Computed values

r²SCAN run on H at the coincidence interface of Ru(0001) with Ti(0001), most stable site, one solute atom per 1.01 nm², matched at 16:13 surface cells, rotated by 13.9°, Ti strained by 2.2% and 2.2% (remark: an idealized interface, with no sites tried inside the Ti) finished: shortest H-Ti distance from the solute = 1.85 Å, Hirshfeld magnetic moment of the H solute = 0.00 μB, Voronoi volume of the H solute = 10.6 Å³